First-principles data

crystal; space group; case; theory; mean U by linear response [eV]; mean V to the ligands by linear response [eV]; d share of the valence-band top by PBEsol+U+V [%]
copper(II) metaborate (CuB2O4); I-42d, no. 122; element: Cu; PBEsol+U+V; 9.02; 0.97; 4
Ba3CdCo2O6; C2, no. 5; element: Co; PBEsol+U+V; 7.66; 1.39; 18
MnTiO4; Cmmm, no. 65; element: Mn; PBEsol+U+V; 7.81; 1.45; 1